Computed values

Crystal; Case; Method; Remark; Result
amorphous InGaZnO4 (cooled at 3 K/ps); "O atom (bonded to 2 In and 1 Ga; to 1 In, 1 Ga and 1 Zn without the defect; 3.06 Å from the defect) at an O vacancy holding two H (charge +2; as one H on metal and a hydroxyl; the missing O was bonded to 2 In and 1 Zn; nearest metals In at 2.1 Å, Zn at 2.1 Å, In at 2.2 Å, Ga at 2.9 Å and Zn at 3.4 Å)"; LAK on r2SCAN geometries; "such values missed their lab check; a learned potential made the glass"; quadrupole coupling C_Q of ¹⁷O 5.11 MHz
non-crystalline In-Zn oxide of metal composition In:Zn = 1:1; "O atom (bonded to 3 In and 1 Zn; 2.97 Å from the defect) at an O vacancy (charge +2; the missing O was bonded to 3 In and 2 Zn; nearest metals In at 2.0 Å, In at 2.4 Å, Zn at 2.5 Å, Zn at 2.7 Å and In at 2.7 Å)"; LAK on r2SCAN geometries; "such values missed their lab check; a learned potential made the glass"; quadrupole coupling C_Q of ¹⁷O 2.13 MHz
non-crystalline In-Ga oxide of metal composition In:Ga = 1:2; O atom (bonded to 3 Ga at 1.86 to 1.89 Å), defect-free, quenched sample 1; LAK on r2SCAN geometries; "such values missed their lab check; a learned potential made the glass"; quadrupole coupling C_Q of ¹⁷O 3.39 MHz
non-crystalline In-Ga oxide of metal composition In:Ga = 3:1; "O atom (bonded to 1 In and 2 Ga; 2.72 Å from the defect) at interstitial H (charge -1; as H on metal; nearest metals Ga at 1.5 Å, Ga at 3.0 Å, In at 3.0 Å, Ga at 3.1 Å and Ga at 3.2 Å)"; HSE06 on r2SCAN geometries; "such values missed their lab check; a learned potential made the glass; usually not the lowest form at this charge"; quadrupole coupling C_Q of ¹⁷O 4.45 MHz
a-InGaZnO (In:Ga:Zn = 5:1:6); "O atom (bonded to 1 In and 3 Zn; 2.99 Å from the defect) at an O vacancy holding one H (charge -1; as H on metal; the missing O was bonded to 1 In, 1 Ga and 2 Zn; nearest metals Zn at 2.0 Å, In at 2.1 Å, Zn at 2.3 Å, Ga at 2.4 Å and Zn at 2.9 Å)"; HSE06 on r2SCAN geometries; "such values missed their lab check; a learned potential made the glass; it may ionize in a larger cell; metals trap two of the electrons, and in HSE06 such forms are almost never as stable as charge +1"; quadrupole coupling C_Q of ¹⁷O 4.09 MHz
a-InGaZnO (In:Ga:Zn = 2:1:1); "O atom (bonded to 2 In and 1 Ga; 2.49 Å from the defect) at interstitial H (charge -1; as H on metal; nearest metals Zn at 1.7 Å, Zn at 1.8 Å, In at 2.1 Å, In at 3.1 Å and In at 3.3 Å)"; DFT-r2SCAN; "such values missed their lab check; a learned potential made the glass; usually not the lowest form at this charge"; "quadrupole coupling C_Q of ¹⁷O 4.49 MHz; field-gradient asymmetry η 0.36"
a-InGaZnO (In:Ga:Zn = 2:1:2); O atom (bonded to 1 In, 1 Ga and 2 Zn at 1.87 to 2.21 Å), defect-free, quenched sample 2; DFT-r2SCAN; "such values missed their lab check; a learned potential made the glass"; "quadrupole coupling C_Q of ¹⁷O 2.68 MHz; field-gradient asymmetry η 0.85"
amorphous In2O3; "O atom (bonded to 4 In; 3.22 Å from the defect) at an O vacancy (charge 0; the missing O was bonded to 3 In; nearest metals In at 1.5 Å, In at 1.8 Å, In at 3.0 Å, In at 3.6 Å and In at 3.7 Å)"; DFT-r2SCAN; "such values missed their lab check; a learned potential made the glass"; "quadrupole coupling C_Q of ¹⁷O -1.86 MHz; field-gradient asymmetry η 0.76"
amorphous In-Ga-Zn oxide (In:Ga:Zn = 1:1:2); "O atom (bonded to 2 Ga and 1 Zn; 3.07 Å from the defect) at interstitial H (charge -1; as H on metal; nearest metals Zn at 1.7 Å, In at 2.1 Å, Zn at 2.3 Å, Ga at 2.6 Å and In at 3.2 Å)"; HSE06 on r2SCAN geometries; "such values missed their lab check; a learned potential made the glass; usually not the lowest form at this charge"; quadrupole coupling C_Q of ¹⁷O 6.08 MHz
non-crystalline In-Ga oxide of metal composition In:Ga = 1:1; "O atom (bonded to 2 In and 1 Ga; 2.34 Å from the defect) at interstitial H (charge -1; as H on metal; nearest metals In at 1.8 Å, Ga at 2.1 Å, In at 2.3 Å, Ga at 3.3 Å and In at 3.4 Å)"; HSE06 on r2SCAN geometries; "such values missed their lab check; a learned potential made the glass; usually not the lowest form at this charge"; quadrupole coupling C_Q of ¹⁷O 5.62 MHz
amorphous In-Ga-Zn oxide (In:Ga:Zn = 3:1:2); "O atom (bonded to 2 In and 1 Zn; 3.23 Å from the defect) at interstitial H (charge +1; as a hydroxyl; nearest metals Zn at 2.3 Å, Zn at 2.3 Å, Zn at 2.5 Å, In at 2.6 Å and In at 2.7 Å)"; LAK on r2SCAN geometries; "such values missed their lab check; a learned potential made the glass"; quadrupole coupling C_Q of ¹⁷O 4.32 MHz
a-InGaZnO (In:Ga:Zn = 3:1:1); "O atom (neighbours Zn at 1.96 Å (which has 4 O), Zn at 1.98 Å (5 O), Zn at 2.11 Å (4 O), In at 2.14 Å (5 O); 2.5 Å from the defect) at interstitial H (charge -1; as H on metal; nearest metals Ga at 1.7 Å, In at 1.8 Å, Zn at 2.7 Å, In at 3.2 Å and In at 3.3 Å)"; HSE06 on r2SCAN geometries; "such values missed their lab check; a learned potential made the glass; usually not the lowest form at this charge"; "quadrupole coupling C_Q of ¹⁷O -3.33 MHz; field-gradient asymmetry η 0.39"
non-crystalline Ga-Zn oxide of metal composition Ga:Zn = 5:1; "O atom (bonded to 3 Ga; 3.16 Å from the defect) at an O vacancy (charge 0; the missing O was bonded to 2 Ga and 2 Zn; nearest metals Ga at 1.5 Å, Ga at 1.7 Å, Zn at 2.5 Å, Zn at 2.6 Å and Ga at 3.3 Å)"; HSE06 on r2SCAN geometries; "such values missed their lab check; a learned potential made the glass"; quadrupole coupling C_Q of ¹⁷O 5.59 MHz
non-crystalline Ga-Zn oxide of metal composition Ga:Zn = 1:2; "O atom (bonded to 2 Ga and 2 Zn; 2.93 Å from the defect) at an O vacancy holding one H (charge +1; as H on metal; the missing O was bonded to 2 Ga and 2 Zn; nearest metals Ga at 1.7 Å, Zn at 2.5 Å, Zn at 2.7 Å, Zn at 3.4 Å and Ga at 3.6 Å)"; LAK on r2SCAN geometries; "such values missed their lab check; a learned potential made the glass; includes a lasting rearrangement of the glass"; quadrupole coupling C_Q of ¹⁷O 2.55 MHz
a-InGaZnO (In:Ga:Zn = 4:1:1); "O atom (bonded to 3 In and 1 Zn; 3.56 Å from the defect) at an O vacancy holding one H (charge -1; as H on metal; the missing O was bonded to 2 In, 1 Ga and 1 Zn; nearest metals Zn at 1.8 Å, In at 1.8 Å, Zn at 2.5 Å, In at 2.7 Å and In at 3.5 Å)"; DFT-r2SCAN; "such values missed their lab check; a learned potential made the glass; it may ionize in a larger cell; metals trap two of the electrons, and in HSE06 such forms are almost never as stable as charge +1"; "quadrupole coupling C_Q of ¹⁷O 2.86 MHz; field-gradient asymmetry η 0.50"
a-InGaZnO (In:Ga:Zn = 4:2:3); O atom (bonded to 2 In and 1 Ga at 1.82 to 2.15 Å), defect-free, quenched sample 4; r2SCAN with semicore states; "such values missed their lab check; a learned potential made the glass"; quadrupole coupling C_Q of ¹⁷O 4.47 MHz
a-InGaZnO (In:Ga:Zn = 1:2:1); "O atom (bonded to 1 In and 2 Ga; to 1 In and 3 Ga without the defect; 2.55 Å from the defect) at interstitial H (charge -1; as H on metal; nearest metals Zn at 1.6 Å, Ga at 1.8 Å, In at 3.1 Å, Ga at 3.2 Å and Ga at 3.2 Å)"; LAK on r2SCAN geometries; "such values missed their lab check; a learned potential made the glass; usually not the lowest form at this charge"; quadrupole coupling C_Q of ¹⁷O 4.16 MHz
non-crystalline In-Ga oxide of metal composition In:Ga = 2:1; O atom (bonded to 3 In at 2.10 to 2.12 Å), defect-free, quenched sample 1; HSE06 on r2SCAN geometries; "such values missed their lab check; a learned potential made the glass"; quadrupole coupling C_Q of ¹⁷O 4.64 MHz
a-InGaZnO (In:Ga:Zn = 2:2:1); "O atom (bonded to 3 In; 3.28 Å from the defect) at interstitial H (charge +1; as a hydroxyl; nearest metals Zn at 2.5 Å, Zn at 2.6 Å, Ga at 2.7 Å, In at 2.7 Å and In at 2.9 Å)"; HSE06 on r2SCAN geometries; "such values missed their lab check; a learned potential made the glass"; quadrupole coupling C_Q of ¹⁷O 5.94 MHz
a-InGaZnO (In:Ga:Zn = 1:3:6); "O atom (bonded to 1 Ga and 2 Zn; 3.08 Å from the defect) at an O vacancy (charge 0; the missing O was bonded to 1 Ga and 3 Zn; nearest metals Zn at 1.4 Å, Zn at 1.6 Å, Zn at 2.0 Å, Ga at 2.5 Å and Zn at 2.9 Å)"; HSE06 on r2SCAN geometries; "such values missed their lab check; a learned potential made the glass"; quadrupole coupling C_Q of ¹⁷O 5.78 MHz
non-crystalline In-Zn oxide of metal composition In:Zn = 1:3; O atom (bonded to 1 In and 3 Zn at 2.01 to 2.18 Å), defect-free, quenched sample 4; DFT-r2SCAN; "such values missed their lab check; a learned potential made the glass"; "quadrupole coupling C_Q of ¹⁷O -1.74 MHz; field-gradient asymmetry η 0.23"
non-crystalline In-Zn oxide of metal composition In:Zn = 2:1; "O atom (bonded to 1 In and 3 Zn; 3.28 Å from the defect) at an O vacancy (charge 0; the missing O was bonded to 2 In and 2 Zn; nearest metals In at 1.7 Å, Zn at 2.2 Å, In at 2.4 Å, Zn at 2.6 Å and Zn at 3.3 Å)"; LAK on r2SCAN geometries; "such values missed their lab check; a learned potential made the glass"; quadrupole coupling C_Q of ¹⁷O -2.51 MHz
amorphous Ga₂O₃; O atom (bonded to 3 Ga at 1.83 to 1.91 Å), defect-free, quenched sample 4; DFT-r2SCAN; "such values missed their lab check; a learned potential made the glass"; "quadrupole coupling C_Q of ¹⁷O 5.24 MHz; field-gradient asymmetry η 0.46"
a-InGaZnO (In:Ga:Zn = 2:3:1); "O atom (bonded to 2 Ga and 2 Zn; 2.54 Å from the defect) at an O vacancy holding two H (charge 0; as two H on metals; the missing O was bonded to 1 In and 2 Ga; nearest metals Ga at 1.8 Å, In at 2.1 Å, Ga at 2.5 Å, Zn at 3.3 Å and Ga at 3.4 Å)"; HSE06 on r2SCAN geometries; "such values missed their lab check; a learned potential made the glass"; quadrupole coupling C_Q of ¹⁷O -2.00 MHz
a-InGaZnO (In:Ga:Zn = 10:1:1); O atom (bonded to 3 In at 2.02 to 2.18 Å), defect-free, quenched sample 3; LAK on r2SCAN geometries; "such values missed their lab check; a learned potential made the glass"; quadrupole coupling C_Q of ¹⁷O 5.00 MHz
a-InGaZnO (In:Ga:Zn = 1:3:2); "O atom (bonded to 1 In and 3 Zn; 3.73 Å from the defect) at an O vacancy (charge +2; the missing O was bonded to 3 Ga; nearest metals Ga at 1.9 Å, Ga at 1.9 Å, Ga at 2.4 Å, Zn at 2.7 Å and Zn at 3.1 Å)"; HSE06 on r2SCAN geometries; "such values missed their lab check; a learned potential made the glass"; quadrupole coupling C_Q of ¹⁷O 2.34 MHz
amorphous In-Ga-Zn oxide (In:Ga:Zn = 2:1:3); O atom (bonded to 2 In and 1 Zn at 1.97 to 2.10 Å), defect-free, quenched sample 2; HSE06 on r2SCAN geometries; "such values missed their lab check; a learned potential made the glass"; quadrupole coupling C_Q of ¹⁷O -4.63 MHz
amorphous In-Ga-Zn oxide (In:Ga:Zn = 1:1:4); "O atom (bonded to 1 In, 1 Ga and 1 Zn; 2.82 Å from the defect) at an O vacancy holding two H (charge 0; as two H on metals; the missing O was bonded to 2 Ga and 1 Zn; nearest metals Zn at 1.9 Å, Ga at 1.9 Å, Ga at 2.1 Å, Ga at 3.0 Å and Ga at 3.1 Å)"; DFT-r2SCAN; "such values missed their lab check; a learned potential made the glass; includes a lasting rearrangement of the glass"; "quadrupole coupling C_Q of ¹⁷O 5.38 MHz; field-gradient asymmetry η 0.42"
non-crystalline In-Zn oxide of metal composition In:Zn = 5:1; "O atom (bonded to 3 In; 3.40 Å from the defect) at an O vacancy holding one H (charge -1; as H on metal; the missing O was bonded to 3 In; nearest metals In at 1.9 Å, In at 2.0 Å, In at 2.4 Å, In at 2.7 Å and Zn at 4.0 Å)"; HSE06 on r2SCAN geometries; "such values missed their lab check; a learned potential made the glass; the structure isn't a minimum in HSE06; it may ionize in a larger cell; metals trap two of the electrons, and in HSE06 such forms are almost never as stable as charge +1"; quadrupole coupling C_Q of ¹⁷O 6.50 MHz
a-InGaZnO (In:Ga:Zn = 1:4:1); O atom (bonded to 1 In, 2 Ga and 1 Zn at 1.86 to 2.33 Å), defect-free, quenched sample 1; DFT-r2SCAN; "such values missed their lab check; a learned potential made the glass"; "quadrupole coupling C_Q of ¹⁷O -3.40 MHz; field-gradient asymmetry η 0.72"